DFT results

Compound & Space group & System & Method & Remark & Result & measured \\
\hline
ordered In$_{0.8}$Ga$_{0.2}$P$_{0.8}$As$_{0.2}$ & I$\bar{4}$m2, No. 119 & (100) slab, 8.2 Å film & DFT (PBEsol) & - & E$_{surf}$ 0.7 J m⁻² & - \\
C$_{5}$Si$_{4}$W & R3m, No. 160 & vanadium on the tungsten site, 1 in 4 & r²SCAN+SOC & - & average DOS within approximately ±0.4 eV of the Fermi level 0.204 states/eV per atom & - \\
Ag-Cu compound Ag$_{7}$Cu$_{3}$ & P4mm, No. 99 & (110) slab, 8.0 Å film & r2SCAN meta-GGA & - & mean nearest-neighbour distance 2.669 Å; slab thickness between the outermost nuclei 6.182 Å; minimum nearest-neighbour distance 2.384 Å & - \\
MgBi$_{2}$O$_{6}$ (magnesium bismuth oxide) & P4$_{2}$/mnm, No. 136 & fluorine on the oxygen site (F$_{\mathrm{O}}$) (site 1 of 2), 1 in 24 & HSE06 hybrid DFT & - & calculated widest gap in the density of states around E$_{F}$ 0.635 eV; calculated E$_{LUMO}$ − E$_{HOMO}$ 0.000 eV & undoped MgBi2O6 (trirutile, P42/mnm): band gap 1.61 eV \\
V-Mo-Cr compound V$_{2}$MoCr & P4/mmm, No. 123 & - & r2SCAN meta-GGA & - & average DOS within approximately ±0.4 eV of the Fermi level 0.896 states/eV per atom & - \\
CdHg$_{2}$Te$_{3}$ (cadmium mercury telluride) & Cmc2$_{1}$, No. 36 & - & DFT (PBEsol) & - & VRH shear modulus G 13.52 GPa; Hill-averaged Young's modulus 36.58 GPa; Γ-point frequency of the computational cell's topmost phonon branch 149.4 1/cm; mixing energy relative to CdTe and HgTe in the P63mc structure 3.597 meV/atom; Poisson's ratio (Hill) 0.353; longitudinal wave velocity of the polycrystalline aggregate 2.875 km s⁻¹ & - \\
RuWO$_{5}$ (ruthenium tungsten oxide) & Pmma, No. 51 & - & CHGNet 0.3.0 (machine-learned potential) & - & bulk modulus 144 GPa & - \\
enargite-type Cu$_{3}$S$_{4}$Sb & - & - & optB88-vdW & - & average DOS within approximately ±0.4 eV of the Fermi level 0.281 states/eV per atom & - \\
KLi2As & R-3m & (11-20) surface, 11.0 Å film & HISS & - & electron affinity (EA) 2.9 eV & - \\
Al3InGa4P6Sb2 & Pm & - & optB88-vdW & doubtful: it includes the strain energy of another functional's geometry & mixing energy relative to In$_{2}$Ga$_{2}$P$_{3}$Sb and Al$_{2}$Ga$_{2}$P$_{3}$Sb in the R3m structure 1.735 meV/atom & - \\
Hf$_{2}$WTiC$_{4}$ (hafnium tungsten titanium carbide) & R3m, No. 160 & (11$\bar{2}$0) slab, 4.7 Å film & DFT (PBEsol) & - & calculated band gap E$_{g}$ 0.0 eV & - \\
LaYO$_{3}$ (lanthanum yttrium oxide) & R$\bar{3}$, No. 148 & - & r2SCAN meta-GGA & - & formation energy per atom -3.7 eV per atom & - \\
Ba3ScSn2O9 & P-3m1 & F substituting for O (next to 2 Sn), 1 in 18 & r2SCAN meta-GGA & - & substitution energy -3.1 eV & - \\
ordered Y$_{4}$In$_{1.5}$Ga$_{0.5}$O & Pm, No. 6 & - & r2SCAN meta-GGA & - & In–neighbour distance averaged over the 8 closest atoms 3.274 Å; Ga–neighbour distance averaged over the 8 closest atoms 3.147 Å & - \\
HfCrCo & Amm2 & neutral Cr vacancy (next to 2 Co, 4 Cr and 6 Hf), 36-atom cell & TM & - & average DOS within approximately ±0.4 eV of the Fermi level 1.141 states/eV per atom & - \\
inverse Heusler Mn2CoGe & F-43m & - & LDA (VWN) & - & average DOS within approximately ±0.4 eV of the Fermi level 0.839 states/eV per atom; spin polarization ratio near the Fermi energy 54.72 %; highest spin magnetic moment among all atomic sites 2.508 Bohr magnetons & - \\
Ag-Cu-In compound Ag$_{4}$CuIn & P3m1, No. 156 & (11$\bar{2}$0) slab, 4.4 Å film & HSE06 hybrid DFT & doubtful & average DOS within approximately ±0.2 eV of the Fermi level 0.259 states/eV per atom & - \\
Ru2AgCu3 & Amm2 & (010) surface, 6.3 Å film & DFT (PBEsol) & - & work function φ 4.6 eV & - \\
K2HF & R-3m & - & SevenNet-0 (machine-learned potential) & - & VRH shear modulus G 13.33 GPa; Hill-averaged Young's modulus 34.56 GPa; elastic constant C$_{11}$ 45.74 GPa; elastic constant C$_{12}$ 19.69 GPa; elastic constant C$_{13}$ 20.11 GPa; elastic constant C$_{33}$ 44.00 GPa & - \\
As$_{5}$Ga$_{7}$PSb & Cm, No. 8 & neutral vacant arsenic site (Va$_{\mathrm{As}}$) (site 2 of 5), 42-atom cell, from the pure elements & PET-MAD-S 1.6 (machine-learned potential) & - & E$_{f}$ 3.8 eV & - \\
NiAs-type CoSb & P6$_{3}$/mmc, No. 194 & bismuth on the antimony site (Bi$_{\mathrm{Sb}}$), 1 in 16 & HSE06 hybrid DFT & - & average DOS within approximately ±0.4 eV of the Fermi level 0.462 states/eV per atom & - \\
MgPb$_{3}$Se$_{2}$Te$_{2}$ & R3m, No. 160 & chlorine on the selenium site (Cl$_{\mathrm{Se}}$) (next to 3 Mg and 3 Pb), 1 in 8 & r²SCAN+rVV10 & - & calculated widest gap in the density of states around E$_{F}$ 0.566 eV; calculated E$_{LUMO}$ − E$_{HOMO}$ 0.000 eV & - \\
Br$_{2}$OV & Immm, No. 71 & - & r²SCAN+rVV10 & - & volume 21 Å3/atom & - \\
MgHfZrPd & P4mm & (110) surface, 11.5 Å film & HSE06 hybrid DFT & doubtful: it includes the strain energy of another functional's geometry & E$_{surf}$ 1.6 J m⁻² & - \\